{"formula": "Au₂VNb₂", "sg": "I4/mmm", "case": "(001) slab, d_slab = 7.6 Å", "xc": "r²SCAN", "remark": "doubtful", "density of states within about 0.2 eV of the Fermi level [states/eV per atom]": 1.077}